DFT results

Calculations on a Zn atom (bonded to 4 O; 3.36 Å from the defect) at interstitial H (charge -1; as H on metal; nearest metals In at 1.8 Å, Zn at 2.5 Å, Zn at 2.6 Å, Zn at 2.7 Å and Zn at 3.2 Å) in amorphous ternary oxide containing indium and zinc in a mole ratio of 1 to 3 with LAK on r2SCAN geometries (remark: such values missed their lab check; a learned potential made the glass; usually not the lowest form at this charge) yield a C_Q (e²qQ/h) of ⁶⁷Zn of -15.9 MHz.
Calculations on a Zn atom (bonded to 4 O; 3.90 Å from the defect) (the lower in coupling of 2 such) at an O vacancy (charge 0; the missing O was bonded to 1 Ga and 3 Zn; nearest metals Zn at 1.4 Å, Zn at 1.8 Å, Zn at 2.1 Å, Ga at 2.2 Å and Ga at 3.5 Å) in amorphous ternary oxide containing gallium and zinc in a mole ratio of 1 to 1 with LAK on r2SCAN geometries (remark: such values missed their lab check; a learned potential made the glass) yield a C_Q (e²qQ/h) of ⁶⁷Zn of 23.3 MHz.